Simulation summary

crystal, case, theory, remark, result
"AlN (101̄0) slab with every top Al bonded to one OH and every top N to one H, after swapping 2.2 OH/nm² for Br", "periodic surface cell, 0.93 nm² in area", r²SCAN+rVV10, the starting surface has a lower form, "initial-state mean Bader charge of the surface aluminum atoms that go on to bond 1 added Br 2.52 e; avg. Bader partial charge, surface Al carrying 1 added Br, after modification 2.48 e; initial mean bond distance to back-bonded N neighbors, intact bonds, for surface Al that takes up 1 added Br 1.893 angstrom; mean bond distance from surface Al carrying 1 added Br to its back-bonded N neighbors, intact bonds, after modification 1.882 angstrom"
hydroxylated β-Ga₂O₃(010) surface with 5.8 terminal and 5.8 bridging OH groups per nm², "adsorbed product of the step O-Sn(NMe2)3* + H2O → O-Sn(NMe2)2(OH)* + HNMe2 (earlier: Sn(NMe2)4 binds at O-H and loses NMe2 as HNMe2), θ = 0.73 nm⁻²", r²SCAN on r²SCAN+rVV10 geometries, the product may have lower forms, vacuum level with the adsorbate relative to that of the adsorbate-free surface -0.45 eV